Calculated properties

Crystal; Space group; Case; Theory; Remark; Result; experiment
Ti3AlC2; P63/mmc; Nb substituting for Ti (3-fold site), 5.56% Nb; DFT-PBE; -; DOS within ~0.4 eV of E_F 0.328 states/eV per atom; -
chalcopyrite AgInSe2; I-42d; neutral In interstitial, 32-atom cell; DFT (LDA); -; computed E_LUMO − E_HOMO 0.000 eV; -
ordered Mg₀.₇₅Zn₀.₂₅O; #166; (112̄0) face, film thickness 7.5 Å; vdW-DF-C09; -; VBM depth below vacuum 4.39 eV; -
Li3PSe2S2; Fmm2; -; DFT (r2SCAN); -; "direction-averaged optical dielectric constant 4.282; long-wavelength refractive index n_∞ averaged over polarisation directions 2.069"; -
TiSn₃S₄TeSe₃; #160; -; DFT (r2SCAN); -; DOS within ~0.4 eV of E_F 0.244 states/eV per atom; -
monteponite (CdO); -; (110) face, film thickness 5.0 Å; BLYP; doubtful: it includes the strain energy of another functional's geometry; E_surf 0.96 J/m^2; CdO (Fm-3m): mean surface energy 0.5 J/m² (rough surface enthalpy from heat of dissolution of powder, heat of solution calorimetry)
LuNbO₄; #13; (001) face, film thickness 5.2 Å; r2SCAN+rVV10; -; VBM depth below vacuum 7.63 eV; -
B19 TiAu; Pmma; (110) surface, 4.9 Å film; RPBE; -; vacuum work function 4.37 eV; -
VTaNbC3; Imm2; -; PET-OMat-S (machine-learned potential); -; volume 10.7 Å3/atom; -
ordered Sn₀.₂₅Ge₀.₇₅I₂; #166; isolated sheet, 3-layer slab; r2SCAN+rVV10; -; VBM depth below vacuum 5.90 eV; -
diamond cubic Si; Fd-3m; -; DFT (r2SCAN); -; computed minimum direct band gap 2.748 eV; smallest direct gap 3.4 eV (298 K, at Γ)
Mg2Cu2SnSb; Pmn21; (100) surface, 4.3 Å film; DFT (r2SCAN); -; DOS within ~0.2 eV of E_F 0.346 states/eV per atom; -
InAl₂As₃; #156; (112̄0) face, film thickness 8.3 Å; HSE06@PBE; -; computed minimum direct band gap 2.003 eV; -
TaMoN₂; #156; C replacing N (CN) (site 4 of 4), 6.25% C-doped; DFT (r2SCAN); doubtful: the cells may differ in a second way, such as a distortion that only some of them made, so their differences needn't come from the stated change; DOS within ~0.4 eV of E_F 0.295 states/eV per atom; -
PtPdCo2; Pmmm; (110) surface, 8.7 Å film; RPBE; -; magnetization M 1.16 Bohr magnetons per atom; -
MoReS₂Te₂; #8; isolated sheet, 1-layer slab; DFT-PBE; doubtful: it includes the strain energy of another functional's geometry; formation enthalpy -0.28 eV atom⁻¹; -